DFT results

## GaAl6Sb7 [R3m], neutral Sb vacancy (site 2 of 7), 42-atom cell, from the pure elements
PET-OMat-S (machine-learned potential) results
E$_{form}$: 3.22 eV

## TlKS [Pnma]
r²SCAN results
m$_h$* (harmonic average over directions): 1.876 m_0
median photon energy of the optical transitions: 4.624 eV

## Zn$_3$BN$_3$ [P4/mmm]
r²SCAN results
mean atomic volume: 10.4 Å³/atom

## Cs$_2$AuSb [Cmcm], V$_\text{Sb}^{×}$, 32-site supercell
r²SCAN results
remark: doubtful: the moment doesn't fit the electron count, so bands are partly filled on this k-mesh
total magnetic moment per cell: 0.872 Bohr magnetons
largest atomic spin magnetic moment: 0.021 Bohr magnetons

## SrCuGe [I4$_1$md], (1 1 0) face, 4.6 Å thick film
HSEsol results
electron work function: 2.66 eV

## La2Pd2Cu [Immm]
PBEsol results
unit-cell parameter a: 4.536 Å
lattice constant b: 5.573 Å
c lattice constant: 8.479 Å
calculated density: 8.586 g cm⁻³
mean distance to the closest neighbouring atom: 2.779 Å
smallest interatomic separation: 2.664 Å

## Rh$_2$Cd$_5$ [Pbam], Ar$_\text{i}^{×}$, supercell of 28 atoms, under rhodium-rich conditions
HSE06 results
remark: doubtful: it includes the strain energy of another functional's geometry
E$_{form}$: 4.41 eV

## Rh$_3$InGaS$_2$ [R$\bar{3}$m]
MS2 results
E$_{form}$: -0.51 eV per atom

## Zn$_6$SeTe$_5$ [Cm], Se$_\text{Te}^{×}$ (site 4 of 5), 36-site supercell
r²SCAN results
theoretical maximum bandgap in the neighbourhood of the Fermi energy: 1.345 eV
theoretical occupied-unoccupied gap: 1.345 eV

## LaO$_3$ [Cmcm], (0 0 1) face, 10.4 Å thick film
HISS results
remark: doubtful: it includes the strain energy of another functional's geometry
surface energy: 0.63 J m⁻²

## LiTl2TiCl6 [R-3], neutral Li vacancy, 40-atom cell, from the pure elements
PBEsol results
E$_{form}$: 1.60 eV

## ordered In$_{0.25}$Ga$_{0.75}$P$_{0.5}$As$_{0.5}$ [Amm2], V$_\text{P}^{×}$ (next to 4 Ga), vs. pure elements, 32 atoms/cell
r²SCAN results
E$_{form}$: 3.85 eV

## Ba$_2$PdTe [Imma]
PBEsol results
E$_{form}$: -0.98 eV per atom

## Cs2TlSb [Imm2], (100) surface, 13.8 Å film
HISS+SOC results
theoretical lowest direct bandgap: 0.746 eV

## W3S2 [I4/mmm]
r2SCAN+rVV10 results
DOS within ~0.4 eV of E$_F$: 0.692 states/eV per atom

## YCu2Al3 [P6/mmm], Zn substituting for Al, 1 in 18
r²SCAN results
unit-cell parameter a: 5.304 Å
c lattice constant: 4.034 Å
average distance from the dopant site to its 8 nearest neighbors: 2.574 Å
volumetric strain based on volume per atom: -0.316 %

## CdSe (cadmium selenide) [R3m], Li$_\text{i}^{×}$, supercell of 24 atoms, under selenium-rich conditions
BLYP+D3(BJ) results
remark: doubtful: it includes the strain energy of another functional's geometry
E$_{form}$: -0.29 eV

## ordered Cs$_{1.5}$K$_{0.5}$AgSb [Pm], Sb$_\text{Ag}^{×}$, 32-site supercell
LDA results
theoretical maximum bandgap in the neighbourhood of the Fermi energy: 0.632 eV
theoretical occupied-unoccupied gap: 0.632 eV

## BaPbO$_2$ [Pmc2$_1$]
SevenNet-l3i5+D3(BJ) (machine-learned potential) results
remark: doubtful: the cell and its end members may not have kept one structure
alloy formation enthalpy from the Pbcm parent compounds PbO and BaO: -31.82 meV per atom

## Fe9S8 [Fm-3m]
PBEsol+DMFT results
maximum dynamically screened moment of a d shell in the paramagnetic state: 1.228 Bohr magnetons
maximum short-time (τ = 0) d-shell moment: 2.069 Bohr magnetons
effective mass enhancement: 2.724

## Ta3Mo2Cr3N4 [P4mm], neutral Mo-on-Cr antisite (14-fold site), 48-atom cell, from the pure elements
PET-OMat-S (machine-learned potential) results
E$_{form}$: 0.21 eV

## TiNb$_3$Mo$_5$ [Imm2]
r²SCAN results
DOS within ~0.4 eV of E$_F$: 0.796 states/eV per atom
alloy formation enthalpy from the I4/mmm parent compounds Nb$_4$Mo$_5$ and Ti$_4$Mo$_5$: 5.481 meV per atom

## AuGaSe$_2$ [Cc], V$_\text{Se}^{×}$ (site 2 of 2), vs. pure elements, 32 atoms/cell
r²SCAN results
remark: doubtful: it includes the strain energy of another functional's geometry
E$_{form}$: 1.63 eV

## ordered In$_{0.875}$Ga$_{0.125}$Se$_{0.5}$S$_{0.5}$ [P3m1], Sb$_\text{S}$ (site 2 of 4), substitution level 1/12
LDA results
remark: doubtful: it includes the strain energy of another functional's geometry
ΔE$_{sub}$: 2.28 eV

## ZnSbI [C2/c], Ag$_\text{Zn}$, substitution level 1/10
MS-B86bl results
remark: doubtful: it includes the strain energy of another functional's geometry
ΔE$_{sub}$: 0.55 eV

## RuPtO4 [P21/c], (010) surface, 6.7 Å film
TM results
electron work function: 6.08 eV

## SrCaGa2, (010) film, about 8 Å thick (on the ordered crystal's own axes), with Ba for the outermost Ca
vdW-DF-C09 results
DOS within ~0.2 eV of E$_F$: 0.704 states/eV per atom

## Sc$_3$SiC [Pm$\bar{3}$m], In$_\text{Si}$, substitution level 1/7
HSEsol results
DOS within ~0.4 eV of E$_F$: 0.352 states/eV per atom

## Ba3Cu2O5, (010) film, about 8 Å thick (on the ordered crystal's own axes), with Sr for the outermost Ba
r²SCAN results
electron affinity χ: 3.19 eV

## ordered FeIn$_{1.5}$Ga$_{0.5}$Se$_4$ [C2]
PET-OMat-S (machine-learned potential) results
S-wave velocity of the polycrystalline material: 1.809 km/s
Debye temperature derived from elastic moduli: 198.3 K

## BaPdIn [C2/m], (0 1 0) face, 9.5 Å thick film
HSE06 results
theoretical band gap: 0.00 eV

## WAlO4 [Cmmm], (010) surface, 10.0 Å film
PBEsol results
electron work function: 5.08 eV